According to r²SCAN, the F_S–C_S center in 2H-MoS₂ (No. 194) (2H polytype, at the measured lattice, charge -1, Cs symmetry, local vibrational mode: the 4th highest of 4, in a phonon gap) (remark: its lab check passed, but had no case like this) has a vibrational frequency in the harmonic approximation of 261 cm⁻¹ and a harmonic wavenumber ν̃ with the defect's carbon-12 atom replaced by carbon-13 of 261 cm⁻¹.

According to r²SCAN, the Ta_Hf–C_O center in HfZrO₄ (No. 7) (polar orthorhombic phase, Hf and Zr in alternate (001) planes, charge +3, at a 3-fold site of O, C1 symmetry, local vibrational mode: the only one) (remark: its lab check passed, but had no case like this) has a vibrational frequency in the harmonic approximation of 961 cm⁻¹ and a harmonic wavenumber ν̃ with the defect's carbon-12 atom replaced by carbon-13 of 930 cm⁻¹.

According to PBEsol at r2SCAN's lattice, the Al_Zn–Ag_Zn center in B4 ZnO (charge +1, C1 symmetry, local vibrational mode: the 2nd highest of 8, mainly a stretch of O-Al) (remark: its lab check passed, but had no case like this) has a vibrational frequency in the harmonic approximation of 666 cm⁻¹.

According to HSE06 at r2SCAN's lattice, the Nᵢ–S_C center in 4H-SiC (4H polytype, charge +1, C1 symmetry, local vibrational mode: the 2nd highest of 2 found about its light atoms) (remark: may lie within the host's longitudinal optical band) has a vibrational frequency in the harmonic approximation of 995 cm⁻¹.

At the rev-vdW-DF2 level, the band of the umbrella of SiH3 bonded to Si (one mode per cell) at the reacting site after the step SiH3CH3(g) → SiH3* + CH3* (at two bonded surface atoms (bare Si and bare Si)) on H-terminated Si(110) (apart from the reaction site) (A_cell = 1.3 nm²) (remark: the product may have lower forms) shows a vibrational frequency in the harmonic approximation of 838 cm⁻¹.

According to rev-vdW-DF2, the band of the antisymmetric deformation of CH3 bonded to Si (4 modes per cell) at the reacting site after the step O-H* + SiMe3(NEt2) → O-SiMe2(NEt2)* + CH4 on hydroxylated α-cristobalite SiO₂(101) (single silanols, 4.9 OH/nm²) (A_cell = 1.6 nm²) (remark: such values missed their lab check in r2SCAN+rVV10; the product may have lower forms) has a harmonic freq. (intensity-weighted avg.) of 1408 cm⁻¹.

According to r²SCAN, the Hᵢ–Hf_Al center in rhombohedral LaAlO₃ (No. 167) (charge +1, C1 symmetry, local vibrational mode: the 3rd highest of 4) (remark: its lab check passed, but had no case like this; may depend on the cell's size and k-points) has a vibrational frequency in the harmonic approximation of 871 cm⁻¹.

According to rev-vdW-DF2, the band of the bend of OH bonded to Ga (mixed with the bend of OH bonded to two Zn; one mode per cell) at the reacting site before the step O-AlCl2* + H2O → O-AlCl(OH)* + HCl (earlier: AlCl3 monomer binds at O-H and loses Cl as HCl) on a-InGaZnO₄ surface at a coverage of 6.9 OH/nm² (A_cell = 1.2 nm²) (remark: such values missed their lab check in r2SCAN+rVV10; one small patch, and a learned potential made the glass) has a vibrational frequency in the harmonic approximation of 817 cm⁻¹.

At the r2SCAN+rVV10 level, the band of the wag of CH2 bonded to C and three Mo (mixed with the wag of CH2 bonded to C and two Mo; one mode per cell) at the reacting site after the step Et* → CH2=CH2* + H* (earlier: Et is adsorbed alone) on clean Mo(110) (A_cell = 1.1 nm²) (remark: such values missed their lab check in r2SCAN+rVV10; the product may have lower forms) shows a vibrational frequency in the harmonic approximation of 1090 cm⁻¹ and an ω_harm (D in place of H) of 844 cm⁻¹.

At the r²SCAN level, the Oᵢ–W_In center in c-In₂O₃ (charge +3, C1 symmetry, further mode above the host's phonon bands: the highest of 3, largest on an O with 1 W, 3 In and 6 O as neighbours) shows a vibrational frequency in the harmonic approximation of 758 cm⁻¹.

According to PBEsol, the band of the antisymmetric C-H stretch of CH2 bonded to two C (one mode per cell) at the reacting site after the step Ru(chd)(CO)3 → Ru(chd)(CO)2* + CO (chd = 1,3-cyclohexadiene) on β-Si3N4(0001) with 6.0 NH2 and 6.0 NH per nm² (1.5 nm² cell) (remark: such values missed their lab check in r2SCAN+rVV10; the product may have lower forms) has a vibrational frequency in the harmonic approximation of 2944 cm⁻¹.

At the PBEsol at r2SCAN's lattice level, the Fᵢ–In_Ga center in wurtzite GaN (No. 186) (charge -1, Cs symmetry, local vibrational mode: the 2nd highest of 7 found about its light atoms, mostly of atoms other than the defect's F) (remark: further local modes may be missing) shows a vibrational frequency in the harmonic approximation of 798 cm⁻¹.

At the r2SCAN+rVV10 level, a loss peak (mostly the O-H stretch of hydrogen-bonded OH bonded to two Hf) in the infrared difference spectrum (after less before, reacting groups only, field normal to the surface, 20 cm-1 line width) of the step O-H* + O-MoO2Cl* → (O)2MoO2* + HCl (earlier: MoO2Cl2 binds at O-H and loses Cl as HCl) on hydroxylated (001) face of monoclinic-phase HfO₂ with bridge-bonded OH at an areal density of 7.6 nm⁻² (A_cell = 1.1 nm²) (remark: such values missed their lab check in r2SCAN+rVV10; the product may have lower forms) shows a vibrational frequency in the harmonic approximation of 3029 cm⁻¹.

According to rev-vdW-DF2, the band of the bend of CH bonded to two C and Pt (mixed with the C-C stretch of CH bonded to two C and Pt; rock of CH3 bonded to C; the 4th highest in wavenumber of 7 such; one mode per cell) at the reacting site after the step Pt(MeCp)Me3 → Pt(MeCp)Me2* + Me* on Ru(0001) with hcp-site O at one-quarter-monolayer coverage in a (2×2) arrangement (A_cell = 1.0 nm²) (remark: such values missed their lab check in r2SCAN+rVV10; the product may have lower forms) has a vibrational frequency in the harmonic approximation of 982 cm⁻¹.

According to r2SCAN+rVV10, the band of the bend of CH bonded to two C (mixed with the C-C stretch of CH bonded to two C; the 2nd highest in wavenumber of 9 such; one mode per cell) at the reacting site after the step O-H* + SiPh(OMe)3 → O-SiPh(OMe)2* + MeOH on hydroxylated α-Al₂O₃(0001) with a bridging OH density of 15.3 nm⁻² (A_cell = 1.4 nm²) (remark: such values missed their lab check in r2SCAN+rVV10; the product may have lower forms) has a vibrational frequency in the harmonic approximation of 1454 cm⁻¹.

At the PBEsol level, the band of the rock of CH3 bonded to Al and Ir (the higher in wavenumber of 2 such; one mode per cell) at the reacting site before the step Cl* + AlMe2* → AlMe2Cl (earlier: AlMe2Cl monomer dissociates at its bond to Cl) on clean Ir(111) (A_cell = 1.0 nm²) (remark: such values missed their lab check in r2SCAN+rVV10) shows a vibrational frequency in the harmonic approximation of 750 cm⁻¹.

According to HSE06 at r2SCAN's lattice, the Si_La–Al_La center in hexagonal La₂O₃ (charge -1, C1 symmetry, local vibrational mode: the 2nd highest of 7, mainly a stretch of O-Si) (remark: its lab check passed, but had no case like this; the structure may be metastable in r2SCAN) has a vibrational frequency in the harmonic approximation of 706 cm⁻¹.

According to rev-vdW-DF2, the band of the antisymmetric deformation of CH3 bonded to Si (mixed with the antisymmetric deformation of CH3 bonded to N; 3 modes per cell) at the reacting site after the step SiMe3(NMe2) → SiMe3* + NMe2* on bare MgO(100) (A_cell = 1.4 nm²) (remark: such values missed their lab check in r2SCAN+rVV10; the product may have lower forms) has a harmonic freq. (intensity-weighted avg.) of 1394 cm⁻¹.

According to HSE06 at r2SCAN's lattice, the Mg_Al–B_Al center in wurtzite AlN (charge 0, Cs symmetry, local vibrational mode: the 2nd highest of 3) (remark: may lie within the host's longitudinal optical band) has a vibrational frequency in the harmonic approximation of 959 cm⁻¹.

At the PBEsol at r2SCAN's lattice level, the Li_Zn–Al_Zn center in zincblende ZnSe (charge 0, Cs symmetry, local vibrational mode: the 2nd highest of 6) shows a harmonic mode frequency ω (64-site supercell, Brillouin zone sampled at one point) of 387 cm⁻¹.

According to PBEsol at r2SCAN's lattice, O on P's site next to Si on Ga's site in zinc-blende GaP (F-43m) (charge 0, Cs symmetry, local vibrational mode: the highest of 6, shared by the defect's Si and O) has a harmonic mode frequency ω (64-site supercell, Brillouin zone sampled at one point) of 842 cm⁻¹.

At the r2SCAN+rVV10 level, the band of the C-H stretch of CH2 bonded to C and N (the higher in wavenumber of 2 such; one mode per cell) at the reacting site after the step Ge-H* + Hf(NEtMe)4 → Ge-NEtMe* + HfH(NEtMe)3 on Ge(100)-(2×1), with one H on each dimer atom (1.3 nm² cell) (remark: the product may have lower forms) shows a vibrational frequency in the harmonic approximation of 2992 cm⁻¹, a Morse-corrected vibrational frequency of 2857 cm⁻¹ and an ω_harm (D in place of H) of 2209 cm⁻¹.

According to rev-vdW-DF2, the band of the bend of SH bonded to three Zn (the lower in wavenumber of 2 such; one mode per cell) at the reacting site after the step S-H* + HfCl4 → S-HfCl3* + HCl on zinc-blende ZnS(110), with one H2S for each top Zn, a third of them split into SH and H (1.2 nm² cell) (remark: the product may have lower forms; less sure, as it couples to atoms that were held) has a vibrational frequency in the harmonic approximation of 601 cm⁻¹.

At the PBEsol level, the band of the rock of CH3 bonded to Si (mixed with the antisymmetric Si-C stretch of CH3 bonded to Si; the 3rd highest in wavenumber of 3 such; 2 modes per cell) at the reacting site after the step SiMe3(NMe2) → SiMe3* + NMe2* on clean Ag(111) (A_cell = 1.2 nm²) (remark: such values missed their lab check in r2SCAN+rVV10; the product may have lower forms) shows a harmonic freq. (intensity-weighted avg.) of 651 cm⁻¹.